Computed values

Compound	Space group	Case	Functional	Mean B 1s core-level shift due to screening [eV]
OsZr3B4	No. 47	element: B	DFT-r2SCAN	-0.15